Q: What does DFT-r2SCAN give for monoclinic Pt₂Fe₂NiSi₂ in Cm, No. 8 (remark: doubtful: the cell and its end members may not have kept one structure)?
A: The energy of mixing from Pt2Ni3Si2 and Pt2Fe3Si2 in the C2/m structure is 16.40 meV/atom.